{"compound": "Mg2ZnO3", "space_group": "P-3m1", "system": "-2.4% uniaxial strain along [0001]", "method": "RPBE+D4", "low-frequency dielectric constant": 14.1}
{"compound": "Li4LaNbN4", "space_group": "P2/m", "method": "PET-OMat-S (machine-learned potential)", "modulus of rigidity (Hill average) [GPa]": 77.14, "isotropic Young's modulus in the Voigt–Reuss–Hill (VRH) scheme [GPa]": 182.4}